DFT results

With AM05, we obtain for a neutral Ru vacancy (next to 8 Ti) in Ti2Ru3Ga (P4/mmm) (24-atom cell, from the pure elements) (remark: doubtful: it includes the strain energy of another functional's geometry) a formation energy of 3.18 eV.